{"formula": "BTe", "sg": "#42", "case": "+3.38% shear strain between [010] and [100]", "xc": "rev-vdW-DF2", "remark": "doubtful: the k-points may have missed a band edge, or a crossing of bands", "calculated direct band gap [eV]": 2.299}
{"formula": "TeSe3O", "sg": "#1", "case": "+3% biaxial strain in the (001) plane, other dimensions held", "xc": "DD-r²SCANH", "calculated direct band gap [eV]": 1.915}
{"formula": "TlLi2BiCl6", "sg": "R-3", "case": "at 2 GPa", "xc": "DFT (LDA)", "calculated direct band gap [eV]": 2.986}
{"formula": "Cs2NaTa3O9", "sg": "#164", "xc": "DFT-HSE06", "calculated direct band gap [eV]": 3.294}
{"formula": "C4H16Cl6N2Pt", "sg": "#71", "xc": "DFT (LDA)", "calculated direct band gap [eV]": 2.051}
{"formula": "Ga2AlPAs2", "sg": "Imm2", "case": "-2% biaxial strain in the (010) plane", "xc": "GW (G₀W₀@PBEsol)", "calculated direct band gap [eV]": 1.846}
{"formula": "C6F8O4", "sg": "#2", "case": "at 4.5 GPa", "xc": "TPSSh", "calculated direct band gap [eV]": 4.136}
{"formula": "AgBi3O6", "sg": "#10", "xc": "DFT-r2SCAN", "calculated direct band gap [eV]": 0.878}
{"formula": "hexagonal K3Bi", "sg": "#194", "case": "at 1 GPa", "xc": "HSE06@PBE", "calculated direct band gap [eV]": 0.747}
{"formula": "ordered Ga0.25Al0.75As0.5P0.5", "sg": "#6", "case": "-4.5% uniaxial strain along [010], other dimensions held", "xc": "HSE06@PBE", "calculated direct band gap [eV]": 1.698}
{"formula": "ZnY2SiN4", "sg": "#121", "case": "on the lattice of ZnY2GeN4", "xc": "vdW-DF", "calculated direct band gap [eV]": 1.271}
{"formula": "C20H28F2O4", "sg": "P21/c", "xc": "HSE06+D3(BJ)", "calculated direct band gap [eV]": 5.365, "arithmetic mean of the Voigt and Reuss shear moduli [GPa]": 4.55, "polycrystalline Young's modulus (Hill) [GPa]": 11.68, "Voigt-Reuss-Hill Poisson ratio ν_VRH": 0.283}